Simulation summary

Formula  Space group  Case  Functional  Remark  Result
Cr1 Mo1 Pt6  P4/mmm, no. 123  -  r2SCAN  -  density of states within about 0.2 eV of the Fermi level 0.774 states/eV per atom; spin polarisation near the Fermi level 48.38 %; largest spin moment on one atom 3.543 μB
In1 La1 S3  Cmc2_1, no. 36  -  r2SCAN  -  hole mass (harmonic mean over directions) 0.867 m_e
As2 Ga1 In1  Cmmm, no. 65  -  r2SCAN  -  reflectance at 589 nm 68.27 %; refractive index at 589 nm 3.179; extinction coefficient at 589 nm 4.755; refractive index at 193 nm 0.604; extinction coefficient at 193 nm 2.286
Co3 Fe2 Mn5  P4/mmm, no. 123  -  MEAM (force field)  -  volume 11.6 Å³/atom
Mg2Pd5Ag3Au2  Cm  at 2.5 GPa  WC  -  volume 15.6 Å³/atom
Hf3TiTa4Si4  Amm2  -  r2SCAN  -  volume 17.4 Å³/atom
As1 In2 P1  P3m1, no. 156  -  MACE-MPA-0 (machine-learned potential)  -  lowest optical phonon at the zone centre (negative if imaginary) 39.62 cm⁻¹
Co3 Ge4 Ni5  P3m1, no. 156  -  SevenNet-l3i5 (machine-learned potential)  -  bulk modulus 180 GPa
Sc6MoO12  R-3  -  r2SCAN  -  shear modulus (Hill average) 79.92 GPa; Young's modulus (Hill average) 208.7 GPa; elastic constant C11 271.2 GPa; elastic constant C12 139.5 GPa; elastic constant C13 117.4 GPa
As1 B1 Ga1 P1  R3m, no. 160  under biaxial strain of +1.2% in the (0001) plane  DD-RSH-CAM  -  calculated band gap 1.42 eV
P1 Sb1 Zr2  P6_3/mmc, no. 194  -  HSE06  doubtful: it includes the strain energy of another functional's geometry  formation energy -1.31 eV/atom
Cs2PoI6  Fm-3m  +3% biaxial strain in the (110) plane  HSE06  -  calculated band gap 2.31 eV